{"compound": "Rh–acac bond scission in Rh(acac)(CO)2* yielding Rh(CO)2* + acac* on Rh(111) precovered by 11.4 Al per nm²", "system": "1.57 nm² cell, acac: acetylacetonate", "method": "rev-vdW-DF2", "remark": "the layer has a lower arrangement that the search missed; the barrier may be far too high, as the path may not begin at the reactant's lowest pose; the surface itself rearranges; the layer rearranges into a higher form than its reference, and a lower one may exist; the search may have missed a lower arrangement of the layer", "stretched Rh-O bond length in the TS geometry (bond breaking) [Å]": 2.84, "imaginary frequency of the transition state (magnitude, rigid slab) [1/cm]": 33, "q_Bader(ads) at the TS [e]": -3.77, "ZPE correction to E_a,fwd [eV]": -0.02}